Simulation summary

- fresnoite (Ba2TiSi2O8), (001) surface plane: r²SCAN (remark: may be polar) surface energy per unit area 1.13 J m-2
- Ca3PtZn2 [Pnma, #62], (101) surface plane: r²SCAN surface energy per unit area 0.54 J m-2
- wurtzite ZnSe, (11-20) surface plane: r²SCAN surface energy per unit area 0.37 J m-2; vs lab value: ZnSe (F-43m): surface energy 0.6 J/m² ((110) face, fracture energy, fracture experiments)
- Na2PdP [Cmcm], (310) surface: r2SCAN+rVV10 surface energy per unit area 0.68 J m-2
- Gd3InN [Pm-3m, #221], (210) surface plane: r²SCAN surface energy per unit area 1.33 J m-2
- MgNiGe [Pnma, #62], (112) surface plane, spin polarisation off: r²SCAN surface energy per unit area 1.18 J m-2
- GeSiS4 [I-4, #82], (100) surface plane: r2SCAN+rVV10 surface energy per unit area 0.62 J m-2
- Ca3Au4 [R-3, #148], (10-10) surface plane: r2SCAN+rVV10 surface energy per unit area 0.96 J m-2
- CaCu4In [F-43m], (211) surface: PBEsol surface energy per unit area 1.38 J m-2
- gamma-In2Se3, (10-10) surface plane: r2SCAN+rVV10 surface energy per unit area 0.49 J m-2
- YAu2Zn3 [P6/mmm, #191], (10-10) surface plane: r²SCAN surface energy per unit area 1.24 J m-2
- Li2Cd5O5 [C2/m, #12], (31-1) surface plane: r²SCAN surface energy per unit area 0.64 J m-2